DFT results

Task: estimate the r2SCAN+rVV10 result for Al1 Na3 P2 [Ibam, orthorhombic].
Answer: largest stress-optic coefficient 18.73 per TPa, largest acousto-optic figure of merit for longitudinal sound 5.40 10⁻¹⁵ s³/kg and largest Brillouin figure n⁷p²/ρv 158.3 10⁻⁹ m² s/kg